Computed values

We ran r2SCAN on AgSnSeI [P3m1, #156] and found that its density is 5.54 g/cm³, its energy above competing phases is 51 meV/atom and its cohesive energy is 2.81 eV/atom.

We ran r2SCAN+rVV10 on Sr₄SbBr₅ [Immm, #71] and found that its density is 4.05 g/cm³, its energy above competing phases is 31 meV/atom and its cohesive energy is 3.92 eV/atom.

When Li2Ge [P6/mmm] is calculated with r2SCAN, the density is 3.24 g/cm³, the energy above competing phases is 34 meV/atom, the cohesive energy is 2.69 eV/atom and the states at Fermi level is 0.18 per eV per atom.

We ran r2SCAN on WO₃ [P4/nmm, #129] and found that its density is 6.90 g/cm³, its energy above competing phases is 10 meV/atom and its cohesive energy is 6.43 eV/atom. Experimentally, WO3 (P21/c) has a density of 7.16 g/cm³ (crystalline, approximate) and a cohesive energy of 2439.8 kJ/mol (atomisation enthalpy at 298 K).

We ran r2SCAN+rVV10 on PSF3 [P-3m1] and found that its density is 1.92 g/cm³, its energy above competing phases is 17 meV/atom and its cohesive energy is 3.97 eV/atom.

When Ti₂RuIr [Fm3̄m, #225] is calculated with PBEsol, the density is 11.27 g/cm³ and the states at Fermi level is 1.02 per eV per atom.

We ran r2SCAN on TeSeO4 [Ima2] and found that its density is 4.76 g/cm³, its energy above competing phases is -11 meV/atom and its cohesive energy is 3.59 eV/atom. As measured, TeSeO4 (Cc) has a density of 4.927 g/cm³ (X-ray diffraction).

We ran r2SCAN on Re₃Al [P6₃/mmc, #194] and found that its density is 16.61 g/cm³, its cohesive energy is 6.58 eV/atom and its states at Fermi level is 1.073 per eV per atom.

We ran r2SCAN on cubic Laves phase Au₂Bi and found that its density is 15.49 g/cm³, its energy above competing phases is 27 meV/atom, its cohesive energy is 3.02 eV/atom and its states at Fermi level is 0.21 per eV per atom. Experimentally, it has a density of 15.7 g/cm³ (Cu2Mg type, X-ray density).

We ran PBE on TcIrSn4 [P4/mmm] and found that its density is 9.45 g/cm³, its energy above competing phases is 164 meV/atom, its cohesive energy is 4.48 eV/atom and its states at Fermi level is 0.92 per eV per atom.

When Na₂Sn₂O₅ [Cmcm, #63] is calculated with r2SCAN, the density is 5.42 g/cm³, the energy above competing phases is 36 meV/atom and the cohesive energy is 4.41 eV/atom.

When TiCuZn₂ [P4/mmm, #123] is calculated with r2SCAN+rVV10, the density is 7.15 g/cm³, the cohesive energy is 3.24 eV/atom and the states at Fermi level is 0.381 per eV per atom.